Calculated properties

amorphous InGaZnO4, Zn atom (bonded to 5 O; 3.65 Å from the defect) at interstitial H (charge +1; as a hydroxyl; nearest metals Ga at 2.4 Å, In at 2.6 Å, Ga at 2.8 Å, Ga at 2.9 Å and Zn at 3.0 Å) by LAK on r²SCAN geometries (remark: such values missed their lab check; a learned potential made the glass; includes a lasting rearrangement of the glass) → ⁶⁷Zn quadrupolar coupling constant C_Q -20.4 MHz